Calculated properties

DFT-r2SCAN run on wurtzite GaN, complex of a substitutional Al impurity at the Ga site and a missing Ga atom (AlGa–VGa), charge -1, C1 symmetry, local vibrational mode: the highest of 5, mainly a stretch of N-Al finished: squared amplitude of the normalised mass-weighted eigenvector on one N atom at a distance of 1.81 Å from the defect Al = 0.74, mode kinetic energy fraction on the defect Al = 0.18
DFT-r2SCAN run on zinc-blende InP (space group F-43m, cubic), P self-interstitial (P(i)), charge 0, Cs symmetry, local vibrational mode: the highest of 3 found about its light atoms, mainly a stretch of P-P finished: mode kinetic energy fraction on the defect P = 0.50, squared amplitude of the mode's normalized mass-weighted eigenvector on one P atom 2.13 Å from the defect's P = 0.48, vibration angle of the defect's P atom from a ⟨110⟩ direction = 15 °
DFT-r2SCAN run on zinc-blende GaAs (space group F-43m, cubic), complex of a missing As atom and H in an interstitial position (v(As)–H(i)), charge 0, Cs symmetry, local vibrational mode: the 3rd highest of 3, a bend or wag of H across its bond to Ga (remark: the cell may be too small) finished: mode kinetic energy fraction on the defect H = 0.96, vibration angle of the defect's H atom from a ⟨111⟩ direction = 27 °
DFT-r2SCAN run on zinc-blende SiGe (space group F-43m, cubic), complex of a substitutional B impurity at the Ge site and O in an interstitial position (B(Ge)–O(i)), an ordered alloy, charge -1, Cs symmetry, local vibrational mode: the 8th highest of 11, mostly of atoms other than the defect's O and B, in a phonon gap finished: greater of the fractional contributions to the mode kinetic energy from the 2 Si neighbours 2.10 Å away from the B of the defect = 0.21, lesser of the fractional contributions to the mode kinetic energy from the 2 Si neighbours 2.10 Å away from the B of the defect = 0.20, fractional contribution to the mode kinetic energy from a Si neighbour 2.11 Å away from the B of the defect = 0.15